DFT results

We ran r2SCAN+rVV10 on ZnIn2As2I2 in No. 31 and found that its net spin moment is 0.0 μB per atom.

We ran PBEsol on Zr2C (dizirconium carbide) in No. 136 and found that its net spin moment is 0.0 μB per atom.

We ran r2SCAN+rVV10 on ordered InSb0.25P0.75 in No. 115 and found that its net spin moment is 0.0 μB per atom.

When C11H9BN2F4 in P1 is calculated with r2SCAN+rVV10, the net spin moment is 0.0 μB per atom.